DFT-r2SCAN run on π-phase Cr3Ni2N finished: largest atomic moment = 2.22 μB, magnetisation = 0.00 T, size of the spin polarisation at Fermi level = 0.00 %, lead of parallel spins over the best other order = -206 meV per magnetic atom
r2SCAN+U run on Ni2(TeO3)F2 (Pnma, no. 62) finished: largest atomic moment = 1.72 μB, magnetisation = 0.00 T, lead of parallel spins over the best other order = -11 meV per magnetic atom
DFT-r2SCAN run on ZrMnFe4 (F-43m, no. 216) finished: largest atomic moment = 3.71 μB, magnetisation = 1.70 T, size of the spin polarisation at Fermi level = 60 %, lead of parallel spins over the best other order = 130 meV per magnetic atom
r2SCAN+rVV10 run on Rb2ZrF5 (P4/mmm, no. 123) (remark: the magnetic order is undecided) finished: largest atomic moment = 0.40 μB, magnetisation = 0.07 T
DFT-r2SCAN run on CoNi2Cu (R-3m, no. 166) (remark: the magnetic order is undecided) finished: largest atomic moment = 2.00 μB, magnetisation = 0.86 T, size of the spin polarisation at Fermi level = 65 %, lead of parallel spins over the best other order = 2 meV per magnetic atom
r2SCAN+rVV10 run on SrCa3Al2Ge2O12 (Pm) (remark: the magnetic order is undecided) finished: largest atomic moment = 0.17 μB, magnetisation = 0.10 T, size of the spin polarisation at Fermi level = 47 %, lead of parallel spins over the best other order = 1 meV per magnetic atom
DFT-r2SCAN run on Ba4CaCo2N4 (P21/c, no. 14) (remark: the magnetic order is undecided) finished: largest atomic moment = 1.58 μB, magnetisation = 0.18 T, lead of parallel spins over the best other order = 0.0 meV per magnetic atom
DFT-r2SCAN run on CePd6O8 (Cmmm, no. 65) (remark: the magnetic order is undecided) finished: largest atomic moment = 0.26 μB, magnetisation = 0.01 T, lead of parallel spins over the best other order = 0.0 meV per magnetic atom
DFT-r2SCAN run on FeCo3Ni2 (P-62m, no. 189) finished: largest atomic moment = 2.93 μB, magnetisation = 1.69 T, size of the spin polarisation at Fermi level = 66 %, lead of parallel spins over the best other order = 118 meV per magnetic atom
DFT-r2SCAN run on Ti3VRu (R3m) finished: largest atomic moment = 1.50 μB, magnetisation = 0.00 T, size of the spin polarisation at Fermi level = 0.00 %, lead of parallel spins over the best other order = -19 meV per magnetic atom
r2SCAN+U run on Mn2TiO6 (P1, no. 1) (remark: the magnetic order is undecided) finished: largest atomic moment = 2.64 μB, magnetisation = 0.51 T, lead of parallel spins over the best other order = -7.1 meV per magnetic atom
DFT-r2SCAN run on LiNi6RhH10 (Cmmm, no. 65) (remark: the magnetic order is undecided) finished: largest atomic moment = 0.32 μB, magnetisation = 0.07 T, size of the spin polarisation at Fermi level = 1 %
r2SCAN+U run on Ti3O4 (Pnma, no. 62) finished: largest atomic moment = 0.70 μB, magnetisation = 0.00 T
DFT-r2SCAN run on Sr2LaMgIr (P4/mmm, no. 123) (remark: the magnetic order is undecided) finished: largest atomic moment = 0.04 μB, magnetisation = 0.03 T, size of the spin polarisation at Fermi level = 2 %
r2SCAN+U run on Li2FeRhO4 (Imma, no. 74) finished: largest atomic moment = 3.99 μB, magnetisation = 0.00 T, lead of parallel spins over the best other order = -2 meV per magnetic atom
DFT-r2SCAN run on Sc2V11Ni3 (P4/mmm, no. 123) finished: largest atomic moment = 1.15 μB, magnetisation = 0.00 T, size of the spin polarisation at Fermi level = 0.00 %, lead of parallel spins over the best other order = -10.8 meV per magnetic atom
DFT-r2SCAN run on Y3O (R-3c, no. 167) finished: largest atomic moment = 0.15 μB, magnetisation = 0.00 T, size of the spin polarisation at Fermi level = 0.00 %, lead of parallel spins over the best other order = -7 meV per magnetic atom
r2SCAN+rVV10 run on HfSnS2 (P63/mmc, no. 194) (remark: the magnetic order is undecided) finished: largest atomic moment = 0.23 μB, magnetisation = 0.08 T, size of the spin polarisation at Fermi level = 48 %, lead of parallel spins over the best other order = 3 meV per magnetic atom
DFT-r2SCAN run on Fe2CoNi (P4/mmm, no. 123) finished: largest atomic moment = 3.11 μB, magnetisation = 2.21 T, size of the spin polarisation at Fermi level = 75 %, lead of parallel spins over the best other order = 45 meV per magnetic atom
DFT-r2SCAN run on CaScRuH6 (F-43m, no. 216) finished: largest atomic moment = 0.28 μB, magnetisation = 0.08 T, size of the spin polarisation at Fermi level = 36 %, lead of parallel spins over the best other order = 4 meV per magnetic atom
r2SCAN+U run on MoO (P42/mmc, no. 131) finished: largest atomic moment = 2.01 μB, magnetisation = 0.00 T, lead of parallel spins over the best other order = -395 meV per magnetic atom
r2SCAN+U run on MnFeF5 (C2/c, no. 15) finished: largest atomic moment = 4.14 μB, magnetisation = 0.00 T, lead of parallel spins over the best other order = -86 meV per magnetic atom
DFT-r2SCAN run on Y2MoRu3 (R-3m, no. 166) (remark: the magnetic order is undecided) finished: largest atomic moment = 0.31 μB, magnetisation = 0.08 T, size of the spin polarisation at Fermi level = 8 %, lead of parallel spins over the best other order = 0.0 meV per magnetic atom
DFT-r2SCAN run on Hf2BeB (Amm2) (remark: the magnetic order is undecided) finished: largest atomic moment = 0.06 μB, magnetisation = 0.06 T, size of the spin polarisation at Fermi level = 17 %, lead of parallel spins over the best other order = 3 meV per magnetic atom